DFT results

Compound, Symmetry, Case, Theory, Remark, Highest Γ-point phonon frequency [cm^-1]
AlPd, P2_13, "+2% biaxial strain in the (001) plane, other dimensions held", PET-MAD-S 1.6 (machine-learned potential), without LO-TO splitting, 302
Pb3Se4Sn, P4/mmm, -, GGA-PBEsol, without LO-TO splitting, 140